First-principles data

Within transition-state theory on optB88-vdW//r2SCAN+rVV10, the reaction O-H* + Ru(EtCp)2 → O-Ru(EtCp)* + EtCpH (Ru(EtCp)2 = bis(ethylcyclopentadienyl)ruthenium) at a full inhibitor layer of HCOOH (bound by HCOOH + OH* → CHO2* + H2O; 4.1 per nm²), less one molecule per cell, on amorphous SiO2 with 4.1×10¹⁴ OH/cm² (1.45 nm² cell, gas at 10 Pa) (remark: not checked against measurements; from a constrained structure, not a true saddle; one patch of a glass that a learned potential made; the slab has a lower form; with estimated vibrations) is found to have an Arrhenius activation energy of the reaction from the adsorbed state at 250 °C of 2.70 eV, a base-10 logarithm of the unimolecular rate constant from the adsorbed state in s⁻¹ at 250 °C of -14.9, a log10 of the back-reaction rate constant in s⁻¹ at 250 °C of 5.9 and a log10 of the reactive sticking probability at 250 °C of -24.3.